When selenium incorporated on the oxygen sublattice (SeO) in ZnO (zinc oxide) (in its lowest form at each charge) is calculated with HSE06 hybrid DFT (remark: not checked against measurements), the transition level above the valence band top at -2% biaxial strain in the (001) plane (+1/0) is 0.317 eV.
When Al on Si's site next to B on Si's site in 4H-SiC in P63mc (in its lowest form at each charge) is calculated with HSE06 hybrid DFT (remark: it may have changed its form; not checked against measurements), the transition level above the valence band top at -2% biaxial strain in the (001) plane (0/-1) is 0.315 eV.